| compound | space group | method | direction-averaged hole mass m$_h$ (harmonic mean) [m0] |
|---|---|---|---|
| trigonal ordered CdSnS$_{0.5}$Se$_{1.5}$ | P3m1, no. 156 | PBEsol | 0.512 |